DFT results

DFT (r2SCAN) run on In-Ga-O in the amorphous phase (In:Ga at. ratio 1:5), Ga atom (bonded to 4 O; to 5 O without the defect; 2.65 Å from the defect) at an O vacancy (charge +2; the missing O was bonded to 3 Ga; nearest metals Ga at 2.1 Å, Ga at 2.3 Å, Ga at 2.7 Å, Ga at 2.7 Å and Ga at 3.8 Å) (remark: not checked against measurements; a learned potential made the glass; without the cell's charged background, about 0.2 eV higher per unit of positive charge; with the core hole its sign may differ) finished: initial-state Ga 1s binding-energy shift (relative to its element's mean in the defect-free film) = -0.18 eV, initial-state Ga 1s binding-energy shift (relative to the same atom without the defect) = -0.05 eV
DFT (r2SCAN) run on amorphous InGaZnO_x (In/Ga/Zn molar ratio 1/4/1), Ga atom (with a share of the trapped electrons; neighbours O at 1.86, 1.94 and 2.00 Å; nearest metal Ga at 2.49 Å; 2.25 Å from the defect) at an O vacancy (charge 0; the missing O was bonded to 3 Ga; nearest metals Ga at 2.2 Å, Ga at 2.3 Å, Ga at 2.3 Å, Zn at 2.8 Å and Ga at 3.1 Å) (remark: not checked against measurements; a learned potential made the glass; includes a lasting rearrangement of the glass; with the core hole its sign may differ) finished: initial-state Ga 1s binding-energy shift (relative to its element's mean in the defect-free film) = 0.10 eV, initial-state Ga 1s binding-energy shift (relative to the same atom without the defect) = 0.32 eV
DFT (r2SCAN) run on Ga-Zn-O in the amorphous phase (Ga:Zn at. ratio 2:1), Ga atom (bonded to 5 O; 3.05 Å from the defect) at interstitial H (charge -1; as H on metal; nearest metals Zn at 1.6 Å, Ga at 1.9 Å, Ga at 2.9 Å, Ga at 2.9 Å and Ga at 3.0 Å) (remark: not checked against measurements; a learned potential made the glass; usually not the lowest form at this charge; without the cell's charged background, about 0.2 eV higher per unit of positive charge; with the core hole its sign may differ) finished: initial-state Ga 1s binding-energy shift (relative to its element's mean in the defect-free film) = 0.12 eV, initial-state Ga 1s binding-energy shift (relative to the same atom without the defect) = -0.18 eV
DFT (r2SCAN) run on In-Ga-O in the amorphous phase (In:Ga at. ratio 1:1), Ga atom (bonded to 6 O; 3.87 Å from the defect) at interstitial H (charge -1; as H on metal; nearest metals Ga at 1.5 Å, In at 2.3 Å, Ga at 3.2 Å, In at 3.3 Å and Ga at 3.3 Å) (remark: not checked against measurements; a learned potential made the glass; usually not the lowest form at this charge; without the cell's charged background, about 0.2 eV higher per unit of positive charge; with the core hole its sign may differ) finished: initial-state Ga 1s binding-energy shift (relative to its element's mean in the defect-free film) = -0.16 eV, initial-state Ga 1s binding-energy shift (relative to the same atom without the defect) = -0.12 eV